## ordered SiAs0.5P0.5, 2D form, in-plane εxx = εyy = +1%
HSE06@PBE results
remark: doubtful
valence band maximum below the vacuum level: 6.0 eV